First-principles data

Ga6ON5 (space group P3m1) (substrate: GaN(0001)) was studied in r2SCAN, where its lattice mismatch strain with the GaN(0001) substrate at the best simple match equals 0.7 %, its misfit strain for the best symmetry-preserving match to GaN(0001) equals 0.7 %, its ε_misfit for the best simple lattice match to GaN(0001) without symmetry breaking equals 0.7 % and its minimum matching area on GaN(0001) within 2% lattice mismatch equals 9 Å².
Sr2AuScO4 (space group Pbcn) was studied in r2SCAN, where its elastic shear modulus equals 23 GPa and its elastic modulus (E) equals 63 GPa.
Cd3Ga2Si2P4S4 (space group P-4) was studied in r2SCAN, where its elastic shear modulus equals 31 GPa and its elastic modulus (E) equals 77 GPa.
Pt3As2Se9 (space group P31m, no. 157) (carriers: electrons) was studied in HSE06, where its HSE06 minimum same-k energy spacing from the lowest conduction band to the next near the conduction band minimum (up to 5 eV) equals 0.04 eV and its limited electron density-of-states effective mass (HSE06) equals 1.41 m0.
CdZnO2 (space group Pna21) was studied in r2SCAN, where its net magnetic moment μ equals 0.00 Bohr magnetons per atom.
LuSc6Se8 (space group Fm-3m, no. 225) was studied in r2SCAN, where its net magnetic moment μ equals 0.00 Bohr magnetons per atom.
The (100) surface of TiTaO4 (space group Cmm2) was studied in r2SCAN, where its work function Φ equals 4.22 eV.
Within HSE06, Ba7Ru2O12 (space group P21212, no. 18) is found to have a calculated band-gap energy of 2.83 eV.